Computed values

We ran HSE06 on a Si dangling bond (backed by two Si and one Ge) near the interface of SiO2 on Si0.5Ge0.5(001) strained to Si (0.8 Å into the Si0.5Ge0.5 from interface 2, total charge 0, reaction: Si• + HCl → Si-Cl + H) (remark: one path at one site in one model; the released atom ends up bonded, not free; not checked against measurements) and found that its energy of the initial state relative to the neutral dangling bond alone and HCl in the gas is 1.37 eV and its energy of the final state relative to the neutral dangling bond alone and HCl in the gas is 0.43 eV.